## La2PdCu [P4/mmm]
PET-OMat-S (machine-learned potential) results
ΔEf: -0.43 eV atom⁻¹

## tetragonal Nb5Ni [P4/mmm, No. 123]
HSE06 results
ΔEf: 0.01 eV atom⁻¹

## hexagonal Cu2Si [P-62m, No. 189]
r²SCAN results
ΔEf: 0.03 eV atom⁻¹

## rhombohedral CdZnTe2 [R3m, No. 160]
HSE06 results
remark: doubtful: it includes the strain energy of another functional's geometry
ΔEf: -0.58 eV atom⁻¹

## monoclinic HfZrS2Te2 [Cm, No. 8]
optB88-vdW results
remark: doubtful: it includes the strain energy of another functional's geometry
ΔEf: -1.33 eV atom⁻¹

## monoclinic Cu2MgSiS3Te [Cm, No. 8]
r2SCAN+rVV10 results
ΔEf: -0.72 eV atom⁻¹

## orthorhombic SiTeS [Ima2, No. 46]
rVV10 results
ΔEf: -0.32 eV atom⁻¹

## tetragonal Li2GaAlSe4 [I-42m, No. 121]
HSE06 results
ΔEf: -1.12 eV atom⁻¹

## In4BAs3Sb2 [Cm]
PBEsol results
ΔEf: 0.06 eV atom⁻¹

## hexagonal Ta5NbTe6 [P-62m, No. 189]
MACE-MPA-0 (machine-learned potential) results
remark: doubtful: it relaxed to a cell whose proportions differ from the given one's by over 8%
ΔEf: 0.08 eV atom⁻¹

## hexagonal baria [P63/mmc, No. 194]
PBEsol results
ΔEf: -2.57 eV atom⁻¹
lab value: BaO (Fm-3m): formation enthalpy -558 kJ/mol, or -2.89 eV/atom (298 K)

## orthorhombic RbAlS2 [Ama2, No. 40]
HSE06 results
ΔEf: -1.43 eV atom⁻¹

## rhombohedral CdGaF6 [R-3, No. 148]
vdW-DF2 results
remark: doubtful: it includes the strain energy of another functional's geometry
ΔEf: -2.16 eV atom⁻¹

## V5Pd [P4/mmm]
PBEsol results
ΔEf: -0.10 eV atom⁻¹

## monoclinic Na2AgAuF4 [Pm, No. 6]
r²SCAN results
ΔEf: -1.87 eV atom⁻¹

## cubic MgScNiCu [F-43m, No. 216]
LDA results
ΔEf: -0.28 eV atom⁻¹

## orthorhombic InGaSb2 [Pmc21, No. 26]
LDA results
ΔEf: -0.08 eV atom⁻¹

## cubic ScCdNi4 [F-43m, No. 216]
optB88-vdW results
remark: doubtful: it includes the strain energy of another functional's geometry
ΔEf: -0.40 eV atom⁻¹

## rhombohedral Lu4S [R-3m, No. 166]
MACE-MPA-0 (machine-learned potential) results
ΔEf: -0.70 eV atom⁻¹

## CuAlGaO4 [Imma]
PBEsol results
ΔEf: -1.90 eV atom⁻¹

## orthorhombic MgSn2Sb2 [Cmc21, No. 36]
HSE06 results
ΔEf: -0.04 eV atom⁻¹

## tetragonal SrGaBS4 [P4/nbm, No. 125]
PBEsol results
ΔEf: -1.08 eV atom⁻¹

## orthorhombic BaSrCdBr6 [Imm2, No. 44]
r²SCAN results
ΔEf: -2.00 eV atom⁻¹

## tetragonal K2Mg2AsSb [P4mm, No. 99]
N12 results
ΔEf: -0.46 eV atom⁻¹

## omeiite (OsAs2) [Pnnm]
LAK results
ΔEf: -0.24 eV atom⁻¹

## tetragonal HfZrW2Ge2 [I4mm, No. 107]
BLYP results
remark: doubtful: it includes the strain energy of another functional's geometry
ΔEf: -0.29 eV atom⁻¹

## tetragonal Mg4AuTl [I422, No. 97]
r²SCAN results
ΔEf: -0.16 eV atom⁻¹

## orthorhombic HfZrAu2 [Pmmm, No. 47]
PBEsol results
ΔEf: -0.50 eV atom⁻¹

## tetragonal VRh [P4/mmm, No. 123]
LDA results
ΔEf: -0.37 eV atom⁻¹

## La4In4SeS [C2/m]
rev-vdW-DF2 results
remark: doubtful: it includes the strain energy of another functional's geometry
ΔEf: -1.14 eV atom⁻¹

## tetragonal TiCu2 [P4/nmm, No. 129]
vdW-DF-C09 results
ΔEf: -0.07 eV atom⁻¹

## tetragonal Ir3Ga2Al [P4/mmm, No. 123]
HSE06 results
ΔEf: -0.77 eV atom⁻¹